Simulation summary

* AlN (aluminium nitride), P_Al defect, off-centre P configuration, q = -2, n_def = 1 × 10^20 cm^-3, phonon–electron scattering omitted, directional avg.: HSE06 (partly with r²SCAN force constants) + T-matrix and Boltzmann transport (remark: the same calculation in r2SCAN missed its lab check on dopants that give free carriers) LTC at room temperature with the defect modelled solely by its mass difference ΔM 334 W/(m·K)
* a-InGaZnO4 obtained at a quenching rate of 270 K ps⁻¹, O atom (bonded to 1 In, 2 Ga and 1 Zn; 2.98 Å from the defect) at an O vacancy holding one H (charge -1; as H on metal; the missing O was bonded to 2 In and 1 Ga; nearest metals In at 1.8 Å, Ga at 2.1 Å, In at 2.4 Å, In at 3.5 Å and Ga at 3.5 Å): HSE06 on r²SCAN geometries (remark: such values missed their lab check; a learned potential made the glass; it may ionize in a larger cell; metals trap two of the electrons, and in HSE06 such forms are almost never as stable as charge +1) ¹⁷O quadrupole coupling constant (C_Q) 2.99 MHz
* gas-phase reaction WO2HI → WO2 + HI: PBE0-D3(BJ) transition-state imaginary wavenumber (magnitude) 604 1/cm, interatomic distance between tungsten and hydrogen in the transition state, for the bond that breaks 2.863 angstrom, interatomic distance between tungsten and iodine in the transition state, for the bond that breaks 2.883 angstrom, length of the incipient I-H bond at the first-order saddle point 1.643 angstrom
* hydroxylated ZrO2(-111) in the monoclinic phase, with 4.5 bridging OH/nm², reaction O-H* + HfCp2Cl2 → O-Hf(C5H5)Cl2* + CpH (HfCp2Cl2 = dichlorobis(cyclopentadienyl)hafnium), supercell area 1.33 nm², p_gas = 10 Pa: transition-state theory on HSE06-D3(BJ)//r²SCAN+rVV10 (remark: r2SCAN+rVV10 missed its lab check on sticking probabilities; a higher saddle may lie on the way; a lower path may exist; includes a rearrangement of the surface; other bonds change too; with estimated vibrations) Arrhenius Ea of the reaction from the adsorbed state at 250 °C 1.10 eV, log10(k/s⁻¹) from the adsorbed state at 250 °C 1.7
* rhombohedral aluminium trifluoride, N_i defect, each chemical potential set to the energy per atom of the pure element: rev-vdW-DF2 with HSE06 band edges (remark: a lower state may be missing; not checked against measurements) formation energy (EF = Eg/2) 5.54 eV, lowest-formation-energy charge state at midgap 0.00 e
* (2×1)-reconstructed Si(100) surface with each dimer capped by one OH and one H and all OH on the same side of the row, band of the N-C stretch of CH3 bonded to N (mixed with the N-C stretch of CH2 bonded to C and N; skeletal bend at Hf bonded to three N and O; the higher in wavenumber of 2 such; 2 modes per cell) at the reacting site after the step O-H* + Hf(NEtMe)4 → O-Hf(NEtMe)3* + HNEtMe, 1.2 nm² supercell: r²SCAN+rVV10 (remark: the product may have lower forms) harmonic vibrational frequency of the band's lowest mode 1142 1/cm, harmonic wavenumber of the highest mode in the band 1174 1/cm, harmonic wavenumber for polarization perpendicular to the surface 1159 1/cm, ν̃_harm for in-plane polarised light 1164 1/cm
* hydroxylated α-Al2O3 substrate, (0001) face, bridging OH site density 15.3 nm⁻², reaction O-H* + TaCl5 → O-TaCl4* + HCl (first ligand exchange), surface cell area 1.37 nm²: ωB97M-V//r²SCAN+rVV10 (remark: r2SCAN+rVV10 missed its lab check on barriers; a lower path may exist) activation barrier from an intermediate 0.92 eV, TS energy vs. separated reactants -0.78 eV, reverse activation energy from an intermediate 0.73 eV, overall energy barrier including desorption (largest rise from any state to a later one) 0.92 eV
* polar orthorhombic (Pca21) HfO2 with La on 6.25% of the cation sites and F on 3.12% of the anion sites, stress-free, one quasi-random Hf30La2O62F2 cell, uniform polarization reversal with the polar and spacer layers swapping roles: GGA-PBEsol (remark: not checked against measurements) energy barrier for polarization reversal 78.1 meV per formula unit, total energy change on polarization reversal with the dopant configuration frozen 31.8 meV per formula unit, spontaneous polarisation along c, taken as half the switched charge 49.3 μC/cm²